{"compound": "OH-terminated amorphous InGaZnO4 (6.9 OH nm⁻²)", "system": "surface Ga atom (bonded to 4 O; 4.6 Å below the adsorbate-free surface's top heavy atom) beside the adsorbed product of the step O-H* + O-Mg(C5H5)* → (O)2Mg* + CpH (earlier: MgCp2 binds at O-H and loses Cp as CpH), adsorbed at an areal density of 0.86/nm²", "method": "r2SCAN on r2SCAN+rVV10 geometries", "remark": "one small patch, and a learned potential made the glass; the surface is metastable, as it has a lower form; the product may have lower forms", "Bader charge of Ga (ground state) [e]": 1.88, "Bader charge of Ga (with the core hole, counting its charge) [e]": 2.23}
{"compound": "wurtzite GaN", "space_group": "P63mc", "system": "P on N's site next to interstitial Ga, charge +1, atom: Ga with 2 N at 1.90 to 2.18 Å, 4 Ga at 2.24 to 2.62 Å and 1 P at 2.32 Å, part of the defect", "method": "r²SCAN", "Bader charge of Ga (ground state) [e]": 0.70, "change in the Bader charge of Ga (from the perfect crystal) [e]": -0.91}